DFT (r2SCAN) gives perovskite calcium ruthenium trioxide a ΔR between polarizations at 633 nm of 2 points, a mean imaginary relative permittivity ε″ due to interband transitions in the 800–2500 nm range of 5.1, a volume-normalized absorption cross-section of a small spherical particle in water, averaged over λ = 700–1350 nm of 17.4 μm² per μm³ and a volume-normalized absorption cross-section of a small spherical particle in water, averaged over λ = 400–700 nm of 7.9 μm² per μm³.